4H-SiC (P6$_3$mc, #186), As–Mg defect pair (AsSi–MgSi), 4H polytype, charge 0, spin 1/2, on the quasi-cubic site of Si and the quasi-cubic site of Si, about C1 symmetry, nucleus: C with 4 Si at 1.88 to 1.90 Å, 2.87 Å from the atom with the most spin, the higher in isotropic coupling's size of 2 such by r²SCAN on HSE06 geometries => spin-up minus spin-down electron count in the atom's Voronoi cell 0.060 electrons
Si-I, Ga–Pt defect pair (GaSi–PtSi), charge 0, spin 1/2, about Cs symmetry, nucleus: Si with 3 Si at 2.34 to 2.36 Å and 1 Pt at 2.35 Å, 2.35 Å from the atom with the most spin by PBEsol on HSE06 geometries => spin-up minus spin-down electron count in the atom's Voronoi cell 0.161 electrons
m-HfO$_2$, C–Si defect pair (CO–SiHf), charge -1, spin 1/2, on the O site with 4 Hf at a mean 2.20 Å, about C1 symmetry, nucleus: Hf with 6 O at 2.05 to 2.30 Å and 1 C at 2.51 Å, 2.51 Å from the atom with the most spin by HSE06 hybrid DFT (remark: this charge is never the stable one) => spin-up minus spin-down electron count in the atom's Voronoi cell 0.019 electrons, s-projected spin magnetization within the atom's PAW sphere 0.001 electrons, atomic p spin population ρ$_p$ (PAW sphere) 0.001 electrons, N$_d$↑ − N$_d$↓ in the atom's PAW sphere 0.010 electrons
zinc blende Si$_{0.5}$Ge$_{0.5}$, Cd dopant on a Si site (CdSi), an ordered alloy, charge -1, spin 1/2, about Cs symmetry, nucleus: Cd with 4 Ge at 2.51 to 2.63 Å, part of the defect, 2.63 Å from the atom with the most spin by r²SCAN on HSE06 geometries (remark: sensitive to the k-mesh) => spin-up minus spin-down electron count in the atom's Voronoi cell 0.091 electrons
wurtzite GaN, Cd–Fe defect pair (CdGa–FeGa), charge 0, spin 2, about C1 symmetry, nucleus: Fe with 4 N at 1.85 to 1.96 Å, part of the defect and with the most spin by DD-PBE0 on HSE06 geometries => spin-up minus spin-down electron count in the atom's Voronoi cell 3.663 electrons
ordered Hf$_{0.5}$Zr$_{0.5}$O$_2$ (Pc, #7), F–Ti defect pair (FO–TiHf), polar orthorhombic phase, Hf and Zr in alternate (001) planes, charge 0, spin 1/2, on the O site with 2 Hf and 1 Zr at a mean 2.11 Å, about C1 symmetry, nucleus: Zr with 7 O at 2.04 to 2.25 Å, 3.35 Å from the atom with the most spin by DD-PBE0 on HSE06 geometries => spin-up minus spin-down electron count in the atom's Voronoi cell 0.003 electrons
monoclinic ZrO$_2$, Mo dopant on a Zr site (MoZr), charge -1, spin 3/2, about C1 symmetry, nucleus: Mo with 6 O at 2.03 to 2.25 Å, part of the defect and with the most spin by PBEsol on HSE06 geometries => spin-up minus spin-down electron count in the atom's Voronoi cell 2.260 electrons
diamond-cubic Ge (Fd$\bar{3}$m, #227), vanadium on a lattice site, at the measured lattice, charge -1, spin 1, about Td symmetry, nucleus: Ge with 4 Ge at 2.44 to 2.45 Å, 4.02 Å from the atom with the most spin, mean of 12 alike by HSE06 hybrid DFT => spin-up minus spin-down electron count in the atom's Voronoi cell -0.001 electrons, s-projected spin magnetization within the atom's PAW sphere 0.002 electrons, N$_d$↑ − N$_d$↓ in the atom's PAW sphere -0.001 electrons